{"compound": "the reaction CH2C(CH)OH* → CH2C(CH)O* + H* on Ru(0001)", "method": "harmonic transition-state theory on r2SCAN+rVV10//rev-vdW-DF2", "remark": "the same calculation in rev-vdW-DF2 missed its lab check on barriers", "log10 k_fwd (s⁻¹) at 200 °C": 7.4, "log10 k_fwd (s⁻¹) at 300 °C": 8.4, "log10 k_fwd (s⁻¹) at 400 °C": 9.0, "log10 of the reverse rate coefficient in s⁻¹ per surface site at 300 °C, for unit coverages of the reacting species": 4.7}
{"compound": "surface reaction MoF6_ads → MoF5_ads + F_ads on Mo(110) with 10.7 × 10¹⁴ cm⁻² of preadsorbed NH", "system": "slab cell with a surface area of 1.12 nm²", "method": "harmonic transition-state theory on r2SCAN+rVV10//rev-vdW-DF2", "remark": "the same calculation in rev-vdW-DF2 missed its lab check on clean surfaces' barriers; DFT didn't follow the whole path; may be too fast, as any rise to the separated fragments isn't counted", "log10 k_fwd (s⁻¹) at 200 °C": 2.6, "log10 k_fwd (s⁻¹) at 300 °C": 4.0, "log10 k_fwd (s⁻¹) at 400 °C": 5.0}